{"formula": "In2TeSe", "sg": "R3m, rhombohedral", "xc": "r2SCAN+rVV10", "reciprocal of the direction-averaged inverse hole effective mass [m_e]": 0.153}
{"formula": "MoW3Te8", "sg": "Pmm2, orthorhombic", "xc": "GGA-PBE", "remark": "doubtful", "reciprocal of the direction-averaged inverse hole effective mass [m_e]": 1.131}
{"formula": "Zr2PbBaO6", "sg": "Amm2, orthorhombic", "xc": "DFT-LDA", "remark": "doubtful", "reciprocal of the direction-averaged inverse hole effective mass [m_e]": 1.387}
{"formula": "Be2MgZn2O5", "sg": "Cm", "xc": "GGA-PBEsol", "remark": "doubtful", "reciprocal of the direction-averaged inverse hole effective mass [m_e]": 1.732}
{"formula": "Hf2SrPbO6", "sg": "P4/mmm, tetragonal", "xc": "GGA-PBEsol", "remark": "doubtful", "reciprocal of the direction-averaged inverse hole effective mass [m_e]": 0.532}
{"formula": "TaScPb2O6", "sg": "P4/mmm, tetragonal", "xc": "GGA-PBE", "remark": "doubtful", "reciprocal of the direction-averaged inverse hole effective mass [m_e]": 0.516}
{"formula": "ZnCd2MgO4", "sg": "Pm, monoclinic", "xc": "SCAN", "reciprocal of the direction-averaged inverse hole effective mass [m_e]": 0.564}
{"formula": "Sn2S3Se", "sg": "Pmc21, orthorhombic", "case": "uniaxial strain ∥ [010]: +2.4%", "xc": "r2SCAN+D3(BJ)", "remark": "doubtful", "reciprocal of the direction-averaged inverse hole effective mass [m_e]": 0.686}
{"formula": "BiSbSeTe2", "case": "2D sheet, uniaxial strain of +0.8% in the sheet plane, transverse to the shortest primitive vector", "xc": "RPBE+D3", "remark": "doubtful: the k-points may have missed a band edge, or a crossing of bands", "reciprocal of the direction-averaged inverse hole effective mass [m_e]": 1.086}
{"formula": "ZnHgCdS3", "sg": "Imm2, orthorhombic", "xc": "GGA-PBEsol", "reciprocal of the direction-averaged inverse hole effective mass [m_e]": 0.199}
{"formula": "ZnCdSSe", "sg": "P3m1, trigonal", "case": "(11-20)-plane biaxial strain: +3%, cell clamped out of plane", "xc": "GGA-PBE", "reciprocal of the direction-averaged inverse hole effective mass [m_e]": 0.257, "energy difference ΔE with respect to the unstrained lattice [meV per atom]": 16.82, "direction-averaged in-plane stress σip (positive for tension) [GPa]": 3.367}
{"formula": "GaInCu2S4", "sg": "I-4, tetragonal", "case": "(001) plane strained biaxially by -1.5%", "xc": "GGA-PBE", "reciprocal of the direction-averaged inverse hole effective mass [m_e]": 0.219, "energy difference ΔE with respect to the unstrained lattice [meV per atom]": 2.454, "direction-averaged in-plane stress σip (positive for tension) [GPa]": -1.229}
{"formula": "LuKS2", "sg": "R-3m, rhombohedral", "case": "pressure: 1 GPa", "xc": "DFT-LDA", "reciprocal of the direction-averaged inverse hole effective mass [m_e]": 0.443}
{"formula": "Al5GaAs6", "sg": "Pmm2, orthorhombic", "xc": "DFT-LDA", "reciprocal of the direction-averaged inverse hole effective mass [m_e]": 0.199}
{"formula": "smithsonite (ZnCO3)", "sg": "R-3c", "case": "+3% biaxial strain in the (10-10) plane", "xc": "mBJ", "reciprocal of the direction-averaged inverse hole effective mass [m_e]": 1.868}
{"formula": "Sc2LuLaO6", "sg": "P-3m1, trigonal", "case": "(0001) plane strained biaxially by +1%", "xc": "LAK", "reciprocal of the direction-averaged inverse hole effective mass [m_e]": 2.122}
{"formula": "ZnMgI4", "sg": "P2/m, monoclinic", "xc": "DFT-LDA", "reciprocal of the direction-averaged inverse hole effective mass [m_e]": 0.646}
{"formula": "MoWSeTe2S", "sg": "P3m1, trigonal", "case": "(0001) plane strained biaxially by +1.5%", "xc": "GGA-PBEsol", "remark": "doubtful: the gap is so narrow that the bands may be inverted", "reciprocal of the direction-averaged inverse hole effective mass [m_e]": 0.850}
{"formula": "HgCd4Mg3Se8", "sg": "Pm, monoclinic", "case": "(010) plane strained biaxially by -1%", "xc": "DFT-LDA", "reciprocal of the direction-averaged inverse hole effective mass [m_e]": 0.260, "energy difference ΔE with respect to the unstrained lattice [meV per atom]": 1.250, "direction-averaged in-plane stress σip (positive for tension) [GPa]": -0.674}
{"formula": "ZnCd2Te3", "sg": "I-4m2, tetragonal", "xc": "AM05", "reciprocal of the direction-averaged inverse hole effective mass [m_e]": 0.158}
{"formula": "Zn5SSe2Te2", "sg": "Imm2", "case": "-1.6% uniaxial strain along [100]", "xc": "r²SCAN", "reciprocal of the direction-averaged inverse hole effective mass [m_e]": 0.279, "energy difference ΔE with respect to the unstrained lattice [meV per atom]": 1.670, "stress along the uniaxial loading direction (positive for tension) [GPa]": -1.328}
{"formula": "Cd4SeTe3", "sg": "P3m1, trigonal", "xc": "GGA-PBE", "reciprocal of the direction-averaged inverse hole effective mass [m_e]": 0.161}
{"formula": "GaCsSeTe", "sg": "Fmmm, orthorhombic", "xc": "mBJ", "reciprocal of the direction-averaged inverse hole effective mass [m_e]": 0.719}
{"formula": "ZrHfO4", "sg": "Pmmn", "xc": "DFT-LDA", "remark": "doubtful", "reciprocal of the direction-averaged inverse hole effective mass [m_e]": 1.152}
{"formula": "AuNaBr2", "sg": "R-3m, rhombohedral", "xc": "r²SCAN", "remark": "doubtful", "reciprocal of the direction-averaged inverse hole effective mass [m_e]": 1.071}
{"formula": "Ga4In4SSe7", "sg": "Pm, monoclinic", "xc": "r2SCAN+D3(BJ)", "reciprocal of the direction-averaged inverse hole effective mass [m_e]": 0.274}
{"formula": "half-Heusler TaFeSb", "sg": "F-43m", "xc": "GGA-PBEsol", "reciprocal of the direction-averaged inverse hole effective mass [m_e]": 0.927}
{"formula": "AgYCs2Cl6", "sg": "Fm-3m, cubic", "case": "(001) plane strained biaxially by +2%", "xc": "GGA-PBEsol", "reciprocal of the direction-averaged inverse hole effective mass [m_e]": 0.819, "energy difference ΔE with respect to the unstrained lattice [meV per atom]": 2.551, "direction-averaged in-plane stress σip (positive for tension) [GPa]": 0.698}
{"formula": "ZrSi3O8", "sg": "P2/m", "xc": "PW91", "reciprocal of the direction-averaged inverse hole effective mass [m_e]": 1.800}
{"formula": "pyrochlore TaAgO3", "case": "(110) plane strained biaxially by -2.4%", "xc": "GGA-PBE", "remark": "doubtful", "reciprocal of the direction-averaged inverse hole effective mass [m_e]": 1.137}
{"formula": "Al3YO6", "sg": "R3, rhombohedral", "case": "uniaxial strain ∥ [0001]: +2.4%, transverse dimensions constant", "xc": "GGA-PBEsol", "remark": "doubtful", "reciprocal of the direction-averaged inverse hole effective mass [m_e]": 2.166}
{"formula": "GaAlCu2O4", "sg": "Imm2, orthorhombic", "case": "(001)-plane biaxial strain: +1%, cell clamped out of plane", "xc": "GGA-PBEsol", "remark": "doubtful", "reciprocal of the direction-averaged inverse hole effective mass [m_e]": 5.842}